HSE06 with spin–orbit coupling predicts that In0.6875Al0.3125As/In0.4375Ga0.5625As on InP(001) has a conduction band lineup (second layer measured from the first layer) of -0.254 eV, a valence band lineup (first layer measured from the second layer) of -0.122 eV, a calculated energy gap of the first layer of 1.00 eV and a calculated energy gap of the second layer of 0.627 eV. HSE06 with spin–orbit coupling gives AlAs1−xSbx (x = 0.3125)/In0.25Al0.5625Ga0.1875As (substrate: InP(001)) a conduction band lineup (second layer measured from the first layer) of -0.152 eV, a valence band lineup (first layer measured from the second layer) of 0.115 eV, a calculated energy gap of the first layer of 1.52 eV and a calculated energy gap of the second layer of 1.49 eV. HSE06 with spin–orbit coupling gives Si/Si1−xGex (x = 0.78125) (substrate: Si(001)) a conduction band lineup (second layer measured from the first layer) of 0.286 eV, a valence band lineup (first layer measured from the second layer) of -0.820 eV, a calculated energy gap of the first layer of 1.12 eV and a calculated energy gap of the second layer of 0.590 eV. HSE06 with spin–orbit coupling gives InxAl1−xAs (x = 0.25)/In0.1875Al0.3125Ga0.5As0.4375P0.5625 (substrate: In0.25Al0.75As(001)) a conduction band lineup (second layer measured from the first layer) of -0.0879 eV, a valence band lineup (first layer measured from the second layer) of -0.110 eV, a calculated energy gap of the first layer of 1.93 eV and a calculated energy gap of the second layer of 1.73 eV. HSE06 with spin–orbit coupling gives Ge/InxAl1−xP (x = 0.3125) (substrate: Ge(110)) (remark: this method failed a lab check: barrier for electrons) a conduction band lineup (second layer measured from the first layer) of 0.0309 eV. a dielectric-dependent hybrid with spin–orbit coupling gives Ba0.5Pb0.5Hf0.75Ti0.25O3/LaScO3 (substrate: KNbO3(001)) (remark: this method failed a lab check: barrier for electrons) a conduction band lineup (second layer measured from the first layer) of 1.79 eV. HSE06 with spin–orbit coupling predicts that GaAs/AlAs on In0.6875Al0.3125P(110) has a conduction band lineup (second layer measured from the first layer) of 0.375 eV, a valence band lineup (first layer measured from the second layer) of 0.579 eV, a calculated energy gap of the first layer of 0.973 eV and a calculated energy gap of the second layer of 1.93 eV. Experimentally, the interface of AlAs with GaAs has a valence band offset of 550 meV, or 0.55 eV (GaAs's edge is the higher, approximate value). Experimentally, the interface of GaAs with AlAs has a conduction band offset of 0.29 eV (AlAs's edge is the higher, 300 K). HSE06 with spin–orbit coupling gives GaAs/Al0.5Ga0.5As0.8125Sb0.1875 on GaAs(001) a conduction band lineup (second layer measured from the first layer) of 0.283 eV, a valence band lineup (first layer measured from the second layer) of -0.0288 eV, a calculated energy gap of the first layer of 1.30 eV and a calculated energy gap of the second layer of 1.56 eV. HSE06 with spin–orbit coupling gives GaAs/In0.375Al0.25Ga0.375As (substrate: GaAs(001)) a conduction band lineup (second layer measured from the first layer) of -0.0866 eV, a valence band lineup (first layer measured from the second layer) of -0.0152 eV, a calculated energy gap of the first layer of 1.30 eV and a calculated energy gap of the second layer of 1.20 eV. HSE06 with spin–orbit coupling predicts that InxAl1−xN (x = 0.3125)/InxAl1−xN (x = 0.125) (substrate: GaN(0001)) has a conduction band lineup (second layer measured from the first layer) of 0.887 eV, a calculated energy gap of the first layer of 2.91 eV and a calculated energy gap of the second layer of 4.34 eV. HSE06 with spin–orbit coupling gives GaAs0.5Sb0.5/Al0.4375Ga0.5625As0.5625Sb0.4375 on In0.8125Ga0.1875P(001) a conduction band lineup (second layer measured from the first layer) of 0.304 eV, a valence band lineup (first layer measured from the second layer) of 0.254 eV, a calculated energy gap of the first layer of 0.800 eV and a calculated energy gap of the second layer of 1.36 eV. HSE06 with spin–orbit coupling gives AlxGa1−xN (x = 0.875)/AlN (substrate: AlN(0001)) a conduction band lineup (second layer measured from the first layer) of 0.272 eV, a calculated energy gap of the first layer of 5.33 eV and a calculated energy gap of the second layer of 5.64 eV. HSE06 with spin–orbit coupling predicts that Si1−xGex (x = 0.28125)/Si (substrate: Si0.5Ge0.5(001)) has a conduction band lineup (second layer measured from the first layer) of -0.227 eV, a valence band lineup (first layer measured from the second layer) of 0.137 eV, a calculated energy gap of the first layer of 0.883 eV and a calculated energy gap of the second layer of 0.793 eV. HSE06 with spin–orbit coupling predicts that InxGa1−xAs (x = 0.75)/InxAl1−xAs (x = 0.75) (substrate: In0.75Al0.25As(001)) has a conduction band lineup (second layer measured from the first layer) of 0.312 eV, a valence band lineup (first layer measured from the second layer) of 0.123 eV, a calculated energy gap of the first layer of 0.415 eV and a calculated energy gap of the second layer of 0.851 eV. HSE06 with spin–orbit coupling gives In0.3125Ga0.6875As/GaAs0.75Sb0.25 on GaAs(001) a conduction band lineup (second layer measured from the first layer) of 0.313 eV, a valence band lineup (first layer measured from the second layer) of -0.250 eV, a calculated energy gap of the first layer of 0.878 eV and a calculated energy gap of the second layer of 0.941 eV. HSE06 with spin–orbit coupling predicts that InxGa1−xAs (x = 0.5625)/In0.3125Al0.4375Ga0.25As (substrate: InP(001)) has a conduction band lineup (second layer measured from the first layer) of 0.486 eV, a valence band lineup (first layer measured from the second layer) of 0.188 eV, a calculated energy gap of the first layer of 0.601 eV and a calculated energy gap of the second layer of 1.27 eV.